Simulation summary

Task: estimate the DFT-r2SCAN result for a self-trapped electron in DyNbO4 (space group I41/a).
Answer: self-trapping energy 0.70 eV, trap level below the conduction band edge 1.63 eV, distortion energy E_dist 0.93 eV and hopping activation energy E_a 0.27 eV

Q: What does DFT-HSE06 give for an oxygen vacancy defect in strontium selenite (SrSeO3) (space group P21/m, #11) (2e (0.83, 0.25, 0.89))?
A: The (+/2+) double donor level above the valence band is 1.57 eV, the (+/2+) double donor level below the conduction band is 3.58 eV, the (0/+) donor level above the valence band is 1.96 eV and the (0/+) donor level below the conduction band is 3.19 eV.

Task: estimate the r²SCAN+rVV10 with HSE06 band edges result for a mercury vacancy defect in cinnabar mercury telluride (in the growth regime where the defect forms most readily).
Answer: defect formation energy at the valence band maximum (q = +2) 0.95 eV, defect formation energy at the valence band maximum (q = +1) 1.42 eV, defect formation energy at the valence band maximum (q = 0) 0.79 eV and defect formation energy at the valence band maximum (q = -2) 1.34 eV

Q: What does DFT-r2SCAN give for a (101) slab of La8Ir5Pd (space group I-4, #82) (Ir termination above Pd)?
A: The work function is 3.26 eV.

Q: What does DFT-r2SCAN give for a (410) slab of AlVMoO7 (space group Pnma, #62) (O termination above O and 2 O)?
A: The surface energy γ is 0.54 J m⁻².

Task: estimate the DFT-HSE06 result for a (311) slab of Cu2ZnO4 (space group Fd-3m, #227) (Cu termination above 3 O, from the bulk band edges).
Answer: ionization potential 6.86 eV

Q: What does r²SCAN+rVV10 with HSE06 band edges give for a calcium vacancy defect in ordered Sr0.5Ca0.5Se (space group P4/nmm, #129) (in the growth regime where the defect forms most readily)?
A: The defect formation energy at the valence band maximum (q = -2) is 3.95 eV.

Q: What does DFT-r2SCAN give for a random solid solution of GdxBi1−xVO4 (x = 0.25) (space group I41/amd, #141)?
A: The average magnitude of the local Gd spin moment (atomic spheres) is 6.88 μB.